{"compound": "monoclinic SnPbSTe", "space_group": "P21/m, no. 11", "system": "(010) surface plane, 4.3 Å thick film", "method": "PBEsol", "VBM depth below vacuum [eV]": 4.7}